First-principles data

Q: What does HISS give for an O vacancy with added 2 F near the interface of amorphous SiO2 on amorphous InGaZnO4 (model 2) (1.3 Å into the amorphous InGaZnO4 from interface 2) (remark: one site in one model; not checked against measurements)?
A: The binding energy against dissociation into 2 free F atoms (positive = bound), with charge 0 conserved is 9.94 eV and the energy required to remove 2 F as free atoms, with EF at the CBM of amorphous InGaZnO4 is 9.94 eV.